First-principles data

- Ge–Bi pair (neutral atoms, isolated), lowest-energy spin-unrestricted solution found: scalar-relativistic r²SCAN number of spin-up minus spin-down electrons with the atoms 0.35 Å apart 1, number of spin-up minus spin-down electrons with the atoms 0.4 Å apart 3, number of spin-up minus spin-down electrons with the atoms 0.45 Å apart 3, number of spin-up minus spin-down electrons with the atoms 0.5 Å apart 3, number of spin-up minus spin-down electrons with the atoms 0.6 Å apart 3, number of spin-up minus spin-down electrons with the atoms 0.7 Å apart 1